Calculated properties

isolated neutral Ti–Tc atom pair, energies in the center-of-mass system, collision at zero impact parameter, lowest state found | scalar-relativistic MP2 (remark: not checked against measurements) | turning-point distance for a collision energy of 100 eV: 0.992 angstrom | turning-point distance for a collision energy of 1000 eV: 0.584 angstrom | turning-point distance for a collision energy of 3000 eV: 0.4018 angstrom